Calculated properties

[DFT (PBEsol)] amorphous SiO2 with 4.1 OH per nm², band of the O-H stretch of weakly hydrogen-bonded OH bonded to Si (the higher in wavenumber of 2 such; one mode per cell) at the reacting site before the step O-H* + O-MoCl4* → (O)2MoCl3* + HCl (earlier: MoCl5 binds at O-H and loses Cl as HCl), 1.5 nm² cell (remark: not checked against measurements; one small patch, and a learned potential made the glass): infrared intensity (per cell, field normal to the surface) = 100 km/mol
[r2SCAN+rVV10] β-Si3N4(0001) with 6.0 NH2 and 6.0 NH per nm², band of the rock of NH2 bonded to Si (one mode per cell) at the reacting site before the step N-HfCl3* + NH3 → N-HfCl2(NH2)* + HCl (earlier: HfCl4 binds at N-H and loses Cl as HCl), 1.5 nm² cell (remark: not checked against measurements; less sure, as it couples to atoms that were held): infrared intensity (per cell, field normal to the surface) = 13 km/mol
[r2SCAN+rVV10] Al2O3 (amorphous, surface OH: 7.2 nm⁻²), band of the Al-O stretch of OH bonded to Al (the highest in wavenumber of 3 such; one mode per cell), 1.1 nm² cell (remark: not checked against measurements; one small patch, and a learned potential made the glass): infrared intensity (per cell, field normal to the surface) = 49 km/mol
[rev-vdW-DF2] Ge(100)-(2×1), with one H on each dimer atom, band of the skeletal bend at N bonded to two C and Hf (mixed with the torsion of CH3 bonded to C; skeletal bend at Hf bonded to Ge and three N; the 3rd highest in wavenumber of 3 such; one mode per cell) at the reacting site after the step Ge-H* + Hf(NEtMe)4 → Ge-Hf(NEtMe)3* + HNEtMe, 1.3 nm² cell (remark: not checked against measurements; the product may have lower forms): infrared intensity (per cell, field normal to the surface) = 0.8 km/mol
[r2SCAN+rVV10] Si(100)-(2×1), with one NH2 and one H on each dimer, and every NH2 on the same side of the row, band of the antisymmetric N-H stretch of NH2 bonded to Si (4 modes per cell), 1.2 nm² cell (remark: not checked against measurements; this method's intensities are noisy on Si and Ge, and weak ones by twofold or more): infrared intensity (per cell, field normal to the surface) = 9.5 km/mol
[DFT (PBEsol)] AlN(10-10) surface with each top-layer Al capped by one NH2 and each top-layer N by one H, band of the symmetric N-C stretch of CH3 bonded to N (mixed with the rock of CH3 bonded to N; 3 modes per cell) at the reacting site after the step N-H* + Hf(NMe2)4 → N-Hf(NMe2)3* + HNMe2, 0.9 nm² cell (remark: not checked against measurements; the product may have lower forms; rough, from few k-points): infrared intensity (per cell, summed over both in-plane directions) = 440 km/mol
[DFT (PBEsol)] hydrogen-terminated Si0.5Ge0.5(100) (2×1 reconstruction, one hydrogen atom at each end of every dimer), band of the torsion of CH3 bonded to N (mixed with the skeletal bend at Hf bonded to three N and Si; motion of the slab's own bonds; 4 modes per cell) at the reacting site after the step Si-H* + Hf(NMe2)4 → Si-Hf(NMe2)3* + HNMe2, 1.2 nm² cell (remark: not checked against measurements; one random arrangement of the alloy; the product may have lower forms; rough, from few k-points): infrared intensity (per cell, summed over both in-plane directions) = 8.7 km/mol
[DFT (PBEsol)] bare Ru(0001), band of the Al-Cl stretch of Cl bonded to Al and Ru (one mode per cell) at the reacting site after the step AlCl3 → AlCl2* + Cl*, 1.0 nm² cell (remark: not checked against measurements; the product may have lower forms): infrared intensity (per cell, field normal to the surface) = 4.0 km/mol
[r2SCAN+rVV10] hydroxyl-terminated monoclinic HfO2(-111) with 2.3 terminal and 2.3 bridged OH per nm², band of the bend of OH bonded to two Hf (the higher in wavenumber of 2 such; one mode per cell) at the reacting site before the step OH* + aniline → NHPh* + H2O, 1.3 nm² cell (remark: not checked against measurements): infrared intensity (per cell, field normal to the surface) = 0.4 km/mol
[DFT (PBEsol)] bare Mo(110) surface, band of the up-and-down vibration of H bonded to three Mo (mixed with the in-plane vibration of H bonded to three Mo; one mode per cell) at the reacting site after the step EtSH → SEt* + H* (EtSH dissociates at a bond to H), 1.1 nm² cell (remark: not checked against measurements; the product may have lower forms): infrared intensity (per cell, field normal to the surface) = 0.2 km/mol